Calculated properties

CaPt2SiGe (I4mm, No. 107)
functional: DFT-r2SCAN
density: 9.709 g/cm^3
mean NN distance: 2.595 Å
unit-cell parameter a: 4.275 Å
c: 9.937 Å
average distance from the Pt site to its 4 nearest neighbors: 2.475 Å

AlCl3 (R-3, No. 148), P = 3 GPa
functional: TASK
computed lowest direct bandgap: 7.537 eV